Simulation summary

When the Σ7 (321)[-111] symmetric tilt grain boundary in bcc W (pulled along its normal at 0 K with the lateral lattice held, 60-site bicrystal 5.5 Å across at its narrowest with boundaries 13 Å apart, 450 eV cutoff, strain counted from the clean bicrystal's length) is calculated with DFT (r2SCAN), the distance between the W-W neighbours that the load stretches most (at the highest stress) is 3.27 Å, the radius of the largest void, to the nearest nucleus (at the highest stress) is 2.4 Å and the largest lateral slip between neighbouring atoms (at the highest stress) is 0.2 Å.